PET-OMAD-S (machine-learned potential) run on Ga2Sb (space group #194), uniaxial strain ε = +2.4% along [0001] (remark: without LO-TO splitting) finished: top optical phonon = 133 cm-1
r²SCAN+D4+SOC run on Ga6PNSb4 (space group #21) finished: calculated band gap = 0.00 eV
HSE12 run on Y2O (space group #70) finished: calculated band gap = 0.00 eV
PBEsol run on Mg4Zn3O7 (space group I4/mmm) finished: elastic constant C13 = 120.6 GPa, elastic constant C33 = 276.6 GPa, elastic constant C44 = 112.1 GPa, Poisson's ratio (Hill average) = 0.260, longitudinal speed of sound in a polycrystal = 7.746 km/s, transverse speed of sound in a polycrystal = 4.409 km/s